{"compound": "the reaction CH3C* → CH2C* + H* on Al/Cu-terminated θ-CuAl2(101)", "method": "optB88-vdW//rev-vdW-DF2", "remark": "the same calculation in rev-vdW-DF2 missed its lab check", "forward barrier Ea,fwd, referenced to the adsorbed reactant [eV]": 1.09}
{"compound": "reaction MoH2(EtCp)2* → MoH2(cyclo[C(CH2CH2)CHCHCHCH])(EtCp)* + H* on Mo(110) precovered with 9.1 H per nm²", "system": "1.75 nm² of surface per periodic cell", "method": "RPBE//rev-vdW-DF2", "remark": "an adsorbate's ring lies on the surface, and has nearly left its metal", "forward barrier Ea,fwd, referenced to the adsorbed reactant [eV]": 1.27}
{"compound": "CH2CNCCH* dissociation into CHCN* and CH2C* on the Co/Si-terminated CoSi2(110) surface", "method": "optB88-vdW//rev-vdW-DF2", "remark": "the same calculation in rev-vdW-DF2 missed its lab check; the barrier may be far too high, as the path may not begin at the reactant's lowest pose", "forward barrier Ea,fwd, referenced to the adsorbed reactant [eV]": 1.48, "energy of the activated complex relative to the reactant in the gas phase [eV]": -2.47}
{"compound": "the reaction CoH(PF3)4* → Co(PF3)4* + H* on Co/Si-terminated CoSi(100) precovered with 20.5 Co per nm²", "system": "1.56 nm² cell", "method": "RPBE//rev-vdW-DF2", "remark": "may include the slab's own magnetism; it may split as it lands; the reactant is unbound in this method, so this means little", "forward barrier Ea,fwd, referenced to the adsorbed reactant [eV]": 0.22}
{"compound": "elementary step Al(CH3)3* → Al(CH3)2* + CH3* on Ru(0001) at an Cl precoverage of 5.9 nm⁻²", "system": "1.02 nm² of surface per periodic cell", "method": "r2SCAN+rVV10//rev-vdW-DF2", "remark": "the same calculation in rev-vdW-DF2 missed its lab check on clean surfaces' barriers", "forward barrier Ea,fwd, referenced to the adsorbed reactant [eV]": 0.17, "energy of the activated complex relative to the reactant in the gas phase [eV]": -1.31}
{"compound": "the reaction Ti(CH3C(CH3)O)* → Ti* + CH3C(CH3)O* on Si/Ti-terminated Ti5Si3(0001)", "method": "rev-vdW-DF2", "remark": "this method missed its lab check", "forward barrier Ea,fwd, referenced to the adsorbed reactant [eV]": 0.53}
{"compound": "reaction Ni(acac)2* → Ni(acac)* + acac* on Al/Ni-terminated NiAl(110) precovered with 11.0 H per nm²", "system": "1.64 nm² cell, acac: acetylacetonate", "method": "rev-vdW-DF2", "remark": "this method missed its lab check on clean surfaces' barriers; the saddle has no imaginary mode on a rigid slab; DFT didn't follow the whole path; the saddle is mainly another motion than the bond's breaking", "forward barrier Ea,fwd, referenced to the adsorbed reactant [eV]": 0.35, "energy of the activated complex relative to the reactant in the gas phase [eV]": -1.36}
{"compound": "reaction Ru(chd)(CO)3* → Ru(CO)3* + chd* on Al-terminated RuAl(100) precovered with 16.1 H per nm²", "system": "1.61 nm² cell, chd: 1,3-cyclohexadiene", "method": "RPBE//rev-vdW-DF2", "remark": "a lower path may have been missed; only an estimate, as no saddle converged", "forward barrier Ea,fwd, referenced to the adsorbed reactant [eV]": 0.68, "energy of the activated complex relative to the reactant in the gas phase [eV]": 0.69}